Calculated properties

- Mg5Se4Te [I-4m2]: mBJ hole mass (harmonic mean over directions) 0.826 m_e
- GeSn2ZnO4 [P4mm, No. 99]: DFT (LDA) hole mass (harmonic mean over directions) 0.878 m_e
- hafnium zirconium sulfide (HfZrS4) [C2/m, No. 12], ε_biax = +1% in the (100) plane, all other strains zero: PBE+D3(BJ) hole mass (harmonic mean over directions) 0.671 m_e, energy relative to the unstrained cell 2.083 meV/atom, mean in-plane stress, positive in tension 1.625 GPa
- CdZnTe2 [Cm], +1.5% biaxial strain in the (001) plane: optB88-vdW hole mass (harmonic mean over directions) 0.195 m_e